{"formula": "dimer-reconstructed clean (100) surface of silicon, p(2×2) with buckled dimers", "case": "etch step COF2(g) → COF (on 2 Si) + F (on 1 Si) (COF2 breaking its C-F bond), surface unit cell of 1.18 nm²", "xc": "transition-state theory on rev-vdW-DF2//r2SCAN+rVV10", "remark": "not checked against measurements", "lg(k/s⁻¹) at 25 °C, reactant already adsorbed": 6.6, "lg(k/s⁻¹) at 250 °C, reactant already adsorbed": 9.1, "lg(k/s⁻¹) at 600 °C, reactant already adsorbed": 10.5}
{"formula": "α-cristobalite SiO2(101) with 4.9 single silanols per nm²", "case": "reaction O-H* + Sb(OEt)3 → O-Sb(OEt)2* + EtOH (first ligand exchange), 1.63 nm² cell", "xc": "transition-state theory on ωB97M-V//r2SCAN+rVV10", "remark": "r2SCAN+rVV10 missed its lab check on barriers; a lower path may exist", "common logarithm of the rate constant in s⁻¹ for the adsorbed reactant to cross the barrier at 100 °C": 4.7, "common logarithm of the rate constant in s⁻¹ for the adsorbed reactant to cross the barrier at 200 °C": 6.4, "common logarithm of the rate constant in s⁻¹ for the adsorbed reactant to cross the barrier at 300 °C": 7.4, "common logarithm of the rate constant in s⁻¹ for the adsorbed reactant to cross the barrier at 400 °C": 8.2}